{"compound": "Sr2Rh3AuSn4", "space_group": "P-4m2", "method": "r2SCAN", "per-atom electron population of the occupied Rh(4d) states": 8.6, "centroid of the occupied Rh 4d PDOS (EF = 0) [eV]": -2.19, "per-atom electron population of the occupied Au(5d) states": 9.7, "centroid of the occupied Au 5d PDOS (EF = 0) [eV]": -5.21, "per-atom electron population of the occupied Sn(5s) states": 1.5, "centroid of the occupied Sn 5s PDOS (EF = 0) [eV]": -7.73}
{"compound": "FNa5O16Si4Y4", "space_group": "I-4, No. 82", "method": "r2SCAN", "per-atom electron population of the occupied Y(4d) states": 1.1, "normalized first moment of the occupied Y 4d projected density of states about the VBM [eV]": -2.69, "per-atom electron population of the occupied Si(3p) states": 0.9, "normalized first moment of the occupied Si 3p projected density of states about the VBM [eV]": -3.56, "per-atom electron population of the occupied O(2p) states": 5.1, "normalized first moment of the occupied O 2p projected density of states about the VBM [eV]": -1.95}
{"compound": "Ga6HfNi6", "space_group": "Immm, No. 71", "method": "r2SCAN", "per-atom electron population of the occupied Ga(4p) states": 2.3, "centroid of the occupied Ga 4p PDOS (EF = 0) [eV]": -4.10}
{"compound": "AsS2Sc6Te3", "space_group": "C2/m, No. 12", "method": "r2SCAN", "per-atom electron population of the occupied Sc(3d) states": 2.0, "centroid of the occupied Sc 3d PDOS (EF = 0) [eV]": -2.91, "per-atom electron population of the occupied As(4s) states": 1.6, "centroid of the occupied As 4s PDOS (EF = 0) [eV]": -11.72, "per-atom electron population of the occupied As(4p) states": 4.1, "centroid of the occupied As 4p PDOS (EF = 0) [eV]": -3.57}
{"compound": "O5PW", "space_group": "C2/c, No. 15", "method": "r2SCAN+U", "per-atom electron population of the occupied W(5d) states": 3.2, "normalized first moment of the occupied W 5d projected density of states about the VBM [eV]": -5.23, "per-atom electron population of the occupied P(3p) states": 1.0, "normalized first moment of the occupied P 3p projected density of states about the VBM [eV]": -7.01, "per-atom electron population of the occupied O(2p) states": 5.0, "normalized first moment of the occupied O 2p projected density of states about the VBM [eV]": -4.65}
{"compound": "Ag3Te2S", "space_group": "Cmcm", "method": "r2SCAN+rVV10", "per-atom electron population of the occupied Ag(4d) states": 9.8, "centroid of the occupied Ag 4d PDOS (EF = 0) [eV]": -4.04, "per-atom electron population of the occupied Te(5s) states": 1.8, "centroid of the occupied Te 5s PDOS (EF = 0) [eV]": -11.55, "per-atom electron population of the occupied Te(5p) states": 4.3, "centroid of the occupied Te 5p PDOS (EF = 0) [eV]": -3.05}
{"compound": "In2Pt9Ta", "space_group": "P4/mmm, No. 123", "method": "r2SCAN", "per-atom electron population of the occupied In(5p) states": 2.1, "centroid of the occupied In 5p PDOS (EF = 0) [eV]": -4.77}
{"compound": "AgNZr3", "space_group": "Pm-3m, No. 221", "method": "r2SCAN", "per-atom electron population of the occupied Zr(4d) states": 2.9, "centroid of the occupied Zr 4d PDOS (EF = 0) [eV]": -2.12, "per-atom electron population of the occupied Ag(4d) states": 9.7, "centroid of the occupied Ag 4d PDOS (EF = 0) [eV]": -4.95, "per-atom electron population of the occupied N(2p) states": 4.1, "centroid of the occupied N 2p PDOS (EF = 0) [eV]": -5.11}
{"compound": "CrGe6Mn6", "space_group": "P6/mmm, No. 191", "method": "r2SCAN", "per-atom electron population of the occupied Cr(3d) states": 4.9, "centroid of the occupied Cr 3d PDOS (EF = 0) [eV]": -2.13, "per-atom electron population of the occupied Mn(3d) states": 5.9, "centroid of the occupied Mn 3d PDOS (EF = 0) [eV]": -2.34, "per-atom electron population of the occupied Ge(4s) states": 1.5, "centroid of the occupied Ge 4s PDOS (EF = 0) [eV]": -9.16}
{"compound": "C6H12N2O5S", "space_group": "P-1, No. 2", "method": "r2SCAN+rVV10", "per-atom electron population of the occupied C(2p) states": 2.8, "normalized first moment of the occupied C 2p projected density of states about the VBM [eV]": -4.97, "per-atom electron population of the occupied H(1s) states": 0.5, "normalized first moment of the occupied H 1s projected density of states about the VBM [eV]": -6.12, "per-atom electron population of the occupied O(2p) states": 4.9, "normalized first moment of the occupied O 2p projected density of states about the VBM [eV]": -2.45}
{"compound": "Pd7SbP2", "space_group": "I4/mmm", "method": "r2SCAN", "per-atom electron population of the occupied P(3p) states": 3.5, "centroid of the occupied P 3p PDOS (EF = 0) [eV]": -5.48}
{"compound": "BFe2La2Si2", "space_group": "C2/m, No. 12", "method": "r2SCAN", "per-atom electron population of the occupied La(5d) states": 2.2, "centroid of the occupied La 5d PDOS (EF = 0) [eV]": -2.58, "per-atom electron population of the occupied La(4f) states": 0.2, "centroid of the occupied La 4f PDOS (EF = 0) [eV]": -1.83, "per-atom electron population of the occupied Fe(3d) states": 6.9, "centroid of the occupied Fe 3d PDOS (EF = 0) [eV]": -2.13}
{"compound": "Ag3Al4Ba2Ge", "space_group": "P-4m2, No. 115", "method": "r2SCAN", "per-atom electron population of the occupied Ba(5p) states": 6.0, "centroid of the occupied Ba 5p PDOS (EF = 0) [eV]": -13.42, "per-atom electron population of the occupied Ag(4d) states": 9.8, "centroid of the occupied Ag 4d PDOS (EF = 0) [eV]": -5.32, "per-atom electron population of the occupied Al(3p) states": 2.5, "centroid of the occupied Al 3p PDOS (EF = 0) [eV]": -2.45}
{"compound": "AuBaPtSn2", "space_group": "P4/nmm, No. 129", "method": "r2SCAN", "per-atom electron population of the occupied Sn(5s) states": 1.6, "centroid of the occupied Sn 5s PDOS (EF = 0) [eV]": -7.41, "per-atom electron population of the occupied Sn(5p) states": 3.0, "centroid of the occupied Sn 5p PDOS (EF = 0) [eV]": -2.88}
{"compound": "CoNbO6Ta", "space_group": "P42nm, No. 102", "method": "r2SCAN+U", "per-atom electron population of the occupied Co(3d) states": 7.1, "normalized first moment of the occupied Co 3d projected density of states about the VBM [eV]": -2.35, "per-atom electron population of the occupied Ta(5d) states": 2.3, "normalized first moment of the occupied Ta 5d projected density of states about the VBM [eV]": -4.33, "per-atom electron population of the occupied Nb(4d) states": 2.4, "normalized first moment of the occupied Nb 4d projected density of states about the VBM [eV]": -4.34}
{"compound": "BiPd8Si2", "space_group": "C2/m, No. 12", "method": "r2SCAN", "per-atom electron population of the occupied Bi(6p) states": 3.1, "centroid of the occupied Bi 6p PDOS (EF = 0) [eV]": -3.84}
{"compound": "C12H10BiI3N2", "space_group": "P-1, No. 2", "method": "r2SCAN+rVV10", "per-atom electron population of the occupied N(2p) states": 3.5, "normalized first moment of the occupied N 2p projected density of states about the VBM [eV]": -4.80, "per-atom electron population of the occupied H(1s) states": 0.7, "normalized first moment of the occupied H 1s projected density of states about the VBM [eV]": -6.11, "per-atom electron population of the occupied C(2p) states": 2.8, "normalized first moment of the occupied C 2p projected density of states about the VBM [eV]": -5.13}
{"compound": "O6PtRa2Th", "space_group": "Fm-3m, No. 225", "method": "r2SCAN", "per-atom electron population of the occupied Pt(5d) states": 7.6, "normalized first moment of the occupied Pt 5d projected density of states about the VBM [eV]": -3.37, "per-atom electron population of the occupied Th(6d) states": 1.7, "normalized first moment of the occupied Th 6d projected density of states about the VBM [eV]": -3.55, "per-atom electron population of the occupied Th(5f) states": 0.8, "normalized first moment of the occupied Th 5f projected density of states about the VBM [eV]": -2.39}
{"compound": "AsCsF6Ni", "space_group": "C2, No. 5", "method": "r2SCAN+U", "per-atom electron population of the occupied Cs(5p) states": 6.0, "normalized first moment of the occupied Cs 5p projected density of states about the VBM [eV]": -5.81, "per-atom electron population of the occupied Ni(3d) states": 8.1, "normalized first moment of the occupied Ni 3d projected density of states about the VBM [eV]": -2.41, "per-atom electron population of the occupied As(4s) states": 1.7, "normalized first moment of the occupied As 4s projected density of states about the VBM [eV]": -7.18}
{"compound": "Ga2TiZr", "space_group": "P4/mmm, No. 123", "method": "r2SCAN", "per-atom electron population of the occupied Ga(4p) states": 2.3, "centroid of the occupied Ga 4p PDOS (EF = 0) [eV]": -3.04}
{"compound": "MnSO3·3H2O", "space_group": "P212121, No. 19", "method": "r2SCAN+U+rVV10", "per-atom electron population of the occupied O(2p) states": 5.0, "normalized first moment of the occupied O 2p projected density of states about the VBM [eV]": -4.67}
{"compound": "AgLa3Rh", "space_group": "Pnma, No. 62", "method": "r2SCAN", "per-atom electron population of the occupied Ag(4d) states": 9.7, "centroid of the occupied Ag 4d PDOS (EF = 0) [eV]": -5.08}
{"compound": "As2CoRhSr", "space_group": "I-4m2, No. 119", "method": "r2SCAN", "per-atom electron population of the occupied As(4p) states": 3.9, "centroid of the occupied As 4p PDOS (EF = 0) [eV]": -4.06}
{"compound": "CrO4Pt", "space_group": "I41md, No. 109", "method": "r2SCAN", "per-atom electron population of the occupied Pt(5d) states": 7.5, "centroid of the occupied Pt 5d PDOS (EF = 0) [eV]": -4.70, "per-atom electron population of the occupied Cr(3d) states": 4.0, "centroid of the occupied Cr 3d PDOS (EF = 0) [eV]": -3.27, "per-atom electron population of the occupied O(2p) states": 4.9, "centroid of the occupied O 2p PDOS (EF = 0) [eV]": -4.46}
{"compound": "AlSSe2Y4", "space_group": "P2/m, No. 10", "method": "r2SCAN", "per-atom electron population of the occupied Y(4d) states": 2.1, "centroid of the occupied Y 4d PDOS (EF = 0) [eV]": -3.12, "per-atom electron population of the occupied Al(3p) states": 2.4, "centroid of the occupied Al 3p PDOS (EF = 0) [eV]": -1.33, "per-atom electron population of the occupied Se(4p) states": 4.6, "centroid of the occupied Se 4p PDOS (EF = 0) [eV]": -4.76}
{"compound": "AgIr3Y4", "space_group": "P4/mmm, No. 123", "method": "r2SCAN", "per-atom electron population of the occupied Y(4d) states": 2.1, "centroid of the occupied Y 4d PDOS (EF = 0) [eV]": -2.72, "per-atom electron population of the occupied Ir(5d) states": 8.1, "centroid of the occupied Ir 5d PDOS (EF = 0) [eV]": -2.52, "per-atom electron population of the occupied Ag(4d) states": 9.7, "centroid of the occupied Ag 4d PDOS (EF = 0) [eV]": -5.63}
{"compound": "C3H3N5O4", "space_group": "P21/c", "method": "r2SCAN+rVV10", "per-atom electron population of the occupied N(2p) states": 2.8, "normalized first moment of the occupied N 2p projected density of states about the VBM [eV]": -4.72}
{"compound": "BaInO6SrW", "space_group": "C2/c, No. 15", "method": "r2SCAN+U", "per-atom electron population of the occupied W(5d) states": 3.2, "normalized first moment of the occupied W 5d projected density of states about the VBM [eV]": -5.26, "per-atom electron population of the occupied O(2p) states": 5.1, "normalized first moment of the occupied O 2p projected density of states about the VBM [eV]": -4.09}
{"compound": "CaMg4Pd15", "space_group": "P4/mmm, No. 123", "method": "r2SCAN", "per-atom electron population of the occupied Pd(4d) states": 9.5, "centroid of the occupied Pd 4d PDOS (EF = 0) [eV]": -2.51}
{"compound": "TiNiAl2", "space_group": "P4/mmm", "method": "r2SCAN", "per-atom electron population of the occupied Ti(3d) states": 3.0, "centroid of the occupied Ti 3d PDOS (EF = 0) [eV]": -1.31, "per-atom electron population of the occupied Ni(3d) states": 9.0, "centroid of the occupied Ni 3d PDOS (EF = 0) [eV]": -2.34, "per-atom electron population of the occupied Al(3p) states": 2.4, "centroid of the occupied Al 3p PDOS (EF = 0) [eV]": -3.70}
{"compound": "Sr2MgRh4Ga3", "space_group": "P-4m2", "method": "r2SCAN", "per-atom electron population of the occupied Rh(4d) states": 8.7, "centroid of the occupied Rh 4d PDOS (EF = 0) [eV]": -2.02, "per-atom electron population of the occupied Ga(4s) states": 1.3, "centroid of the occupied Ga 4s PDOS (EF = 0) [eV]": -6.59, "per-atom electron population of the occupied Ga(4p) states": 2.2, "centroid of the occupied Ga 4p PDOS (EF = 0) [eV]": -2.67}
{"compound": "C19H12INO", "space_group": "P21, No. 4", "method": "r2SCAN+rVV10", "per-atom electron population of the occupied C(2p) states": 2.8, "normalized first moment of the occupied C 2p projected density of states about the VBM [eV]": -4.86, "per-atom electron population of the occupied H(1s) states": 0.7, "normalized first moment of the occupied H 1s projected density of states about the VBM [eV]": -5.88, "per-atom electron population of the occupied O(2p) states": 4.5, "normalized first moment of the occupied O 2p projected density of states about the VBM [eV]": -2.37}